First-principles data

cubic F₆MgZr / HSE06 / calculated Eg^dir 9.15 eV